Simulation summary

Cu3Ti2 [P4/nmm, no. 129], (101) face, top layer half a layer of Cu, then TiCu
functional: r²SCAN
local moment on the titanium atoms nearest the surface: 0.02 μB

2H-FeAgO2 [P63/mmc, no. 194], (11-20) face, top layer FeAgO2, then FeAgO2
functional: r2SCAN+U
local moment on the iron atoms nearest the surface: 3.70 μB

Mo2Ba5O10 [Cc, no. 9], (010) face, top layer half a layer of Ba4O2, then O
functional: r2SCAN+U
local moment on the molybdenum atoms nearest the surface: 0.43 μB

Ba8Ni6N7 [C2/c], (010) surface, ending in 2 Ba over 2 N
functional: r²SCAN
local moment on the nickel atoms nearest the surface: 0.31 μB